1. amorphous SiO2 with 4.1 OH per nm², O atom (in a molecule with no bond to the surface; bonded to 2 H; accepting an H bond from O, donating an H bond to O) of intact adsorbed H2O, coverage 0.69 per nm²: r2SCAN ΔSCF on r2SCAN+rVV10 geometries (remark: its lab check passed, but had no case like this; one small patch, and a learned potential made the glass; the surface is metastable, as it has a lower form) O 1s BE (vs. E_vac of the adsorbate-free surface, one-point calibration to experiment) 539.18 eV, O 1s relative binding energy (substrate line set to zero) 0.97 eV, O 1s initial-state shift vs. the substrate line -0.10 eV, final-state contribution to the O 1s core-level shift relative to the substrate peak 1.07 eV
2. amorphous Al2O3 with 7.2 F per nm², surface O atom (bonded to 2 Al, and to O of the adsorbate; 2.0 Å below the adsorbate-free surface's top heavy atom) beside adsorbed atomic O, coverage 0.90 per nm²: PBEsol ΔSCF on r2SCAN+rVV10 geometries (remark: its lab check passed, but had no case like this; one small patch, and a learned potential made the glass; the surface is metastable, as it has a lower form; a bond of the surface opens) O 1s BE (vs. E_vac of the adsorbate-free surface, one-point calibration to experiment) 539.62 eV, O 1s relative binding energy (substrate line set to zero) 1.88 eV
3. Si0.5Ge0.5(100)-(2×1) with the dangling bond of every dimer atom saturated by one H, O atom (in C4H12HfO4; bonded to C and Hf; O-C 1.40 Å, O-Hf 1.92 Å; one of 2 alike) of reacted Hf(OMe)4 (inserted into a surface Ge-Si bond), coverage 0.82 per nm²: PBEsol ΔSCF on r2SCAN+rVV10 geometries (remark: its lab check passed, but had no case like this; one random arrangement of the alloy; other products may be lower) O 1s BE (vs. E_vac of the adsorbate-free surface, one-point calibration to experiment) 536.58 eV
4. amorphous SiO2 film with TaN(001) top and bottom electrodes and 4.0 × 10¹⁴ cm⁻² of extra oxygen, mean line of the regular O atoms 3 to 5.5 Å from the metal in the amorphous SiO2 in a stack: PBEsol ΔSCF on r2SCAN geometries (remark: one small model of the interface; the oxide's binding energies are probably too high) XPS binding energy of O 1s with respect to the Fermi level, calibrated to a single experimental line 532.52 eV
5. a-HfO2 functionalized with OH at 6.7 groups/nm², surface O atom (bonded to 2 H and Hf; donating an H bond to O; 0.1 Å below the adsorbate-free surface's top heavy atom) beside reacted SiCl4 (split into Cl3Si (on O) and Cl (on Hf)), coverage 0.84 per nm²: PBEsol ΔSCF on r2SCAN+rVV10 geometries (remark: its lab check passed, but had no case like this; one small patch, and a learned potential made the glass; other products may be lower) O 1s BE (vs. E_vac of the adsorbate-free surface, one-point calibration to experiment) 538.75 eV, O 1s relative binding energy (substrate line set to zero) 4.24 eV
6. β-Si3N4(0001) slab terminated by 6.0 NH2 and 6.0 NH per square nanometer of surface, O atom (in a molecule with no bond to the surface; bonded to H and C; donating an H bond to N) of intact adsorbed HCOOH, coverage 0.67 per nm²: PBEsol ΔSCF on r2SCAN+rVV10 geometries (remark: its lab check passed, but had no case like this) O 1s BE (vs. E_vac of the adsorbate-free surface, one-point calibration to experiment) 537.08 eV
7. bare C54-TiSi2(001), O atom (bonded to C, and to Ti of the surface) of intact adsorbed CoCp(CO)2, coverage 0.64 per nm²: PBEsol ΔSCF on r2SCAN+rVV10 geometries (remark: its lab check passed, but had no case like this; the thin slab distorts; the surface is metastable, as it has a lower form; at best metastable, as a reacted form is lower; a bond of the surface opens) Fermi-referenced O 1s XPS binding energy calibrated to a single measured peak 531.68 eV
8. H/Ru(0001) (1 ML, fcc hollow), O atom (in HO4Ru; bonded to Ru; one of 2 alike) of reacted RuO4 (turned into HO4Ru (with H from the slab, on Ru)), coverage 0.99 per nm²: PBEsol ΔSCF on r2SCAN+rVV10 geometries (remark: its lab check passed, but had no case like this; other products may be lower) Fermi-referenced O 1s XPS binding energy calibrated to a single measured peak 529.53 eV
9. Si(111), with one H on each top Si atom, O atom (bonded to 2 Si of the surface) of reacted N2O (split into N2 (with no bond to the surface) and O (on Si)), coverage 0.87 per nm²: r2SCAN ΔSCF on r2SCAN+rVV10 geometries (remark: other products may be lower) O 1s BE (vs. E_vac of the adsorbate-free surface, one-point calibration to experiment) 535.82 eV
10. amorphous InGaZnO4 with 6.9 OH per nm², surface O atom (bonded to Zn and Ga, and to O of the adsorbate; 0.5 Å below the adsorbate-free surface's top heavy atom) beside adsorbed atomic O, coverage 0.86 per nm²: r2SCAN ΔSCF on r2SCAN+rVV10 geometries (remark: its lab check passed, but had no case like this; one small patch, and a learned potential made the glass; the surface is metastable, as it has a lower form; a bond of the surface opens) O 1s BE (vs. E_vac of the adsorbate-free surface, one-point calibration to experiment) 536.95 eV, O 1s relative binding energy (substrate line set to zero) 2.41 eV, O 1s initial-state shift vs. the substrate line 1.64 eV, final-state contribution to the O 1s core-level shift relative to the substrate peak 0.77 eV
11. AlN(10-10) with one OH adsorbed at each top-layer Al site and one H at each top-layer N site, surface O atom (bonded to H and Al, and to Hf of the adsorbate; donating an H bond to O; level with the adsorbate-free surface's top heavy atom; one of 2 alike) beside intact adsorbed HfCl4, coverage 1.08 per nm²: r2SCAN ΔSCF on r2SCAN+rVV10 geometries (remark: its lab check passed, but had no case like this; the surface is metastable, as it has a lower form) O 1s BE (vs. E_vac of the adsorbate-free surface, one-point calibration to experiment) 537.05 eV
12. Mo(110)/a-Al2O3/Mo(110) stack with 6.2 extra O atoms per nm², O atom (bonded to 1 Al at 1.81 Å and 2 Mo at 1.97 to 2.06 Å; 2.5 Å from the defect's centre; 1.3 Å outside the electrode's outer plane) at a Mo vacancy (0.3 Å outside the electrode's outer plane) in a stack: PBEsol ΔSCF on r2SCAN geometries (remark: atoms' shifts narrowly missed their lab check; one small model of the interface; the stack has a lower, rebuilt form; the oxide's binding energies are probably too high) XPS binding energy of O 1s with respect to the Fermi level, calibrated to a single experimental line 530.37 eV
13. bare Cu(111), O atom (in CO; bonded to C) of reacted W(CO)6 (split into C5O5W (on Cu) and CO (on Cu)), coverage 1.14 per nm²: RPBE ΔSCF on r2SCAN+rVV10 geometries (remark: its lab check passed, but had no case like this; other products may be lower) Fermi-referenced O 1s XPS binding energy calibrated to a single measured peak 531.33 eV
14. hydroxyl-covered monoclinic ZrO2(-111) with a bridging OH density of 4.5 × 10¹⁴ cm⁻², surface O atom (bonded to Zr, and to Hf of the adsorbate; accepting an H bond from O; 0.4 Å above the adsorbate-free surface's top heavy atom) beside the adsorbed product of the step O-H* + Hf(NEtMe)4 → O-Hf(NEtMe)3* + HNEtMe, coverage 0.75 per nm²: PBEsol ΔSCF on r2SCAN+rVV10 geometries (remark: its lab check passed, but had no case like this; the product may have lower forms) O 1s BE (vs. E_vac of the adsorbate-free surface, one-point calibration to experiment) 534.58 eV, O 1s relative binding energy (substrate line set to zero) -0.25 eV
15. bare TiN (100) substrate, O atom (bonded to C; 5.3 Å above the adsorbate-free surface's top heavy atom) of intact adsorbed Mo(CO)6, coverage 0.86 per nm²: r2SCAN ΔSCF on r2SCAN+rVV10 geometries (remark: its lab check passed, but had no case like this; a charge-transfer final state, so the main line may lie higher) Fermi-referenced O 1s XPS binding energy calibrated to a single measured peak 533.68 eV
16. GaN(0001) slab with a mixed top termination of 75% Ga–OH and 25% Ga–H2O, surface O atom (bonded to H and Ga; accepting an H bond from O; 0.1 Å below the adsorbate-free surface's top heavy atom) beside the adsorbed product of the step O-H* + HfCl4 → O-HfCl3* + HCl, coverage 0.95 per nm²: PBEsol ΔSCF on r2SCAN+rVV10 geometries (remark: its lab check passed, but had no case like this; the slab has an unscreened polarization field; the surface is metastable, as it has a lower form; the slab's own field lowers the top's lines by roughly 0.2 eV against the substrate's; the product may have lower forms) O 1s BE (vs. E_vac of the adsorbate-free surface, one-point calibration to experiment) 536.07 eV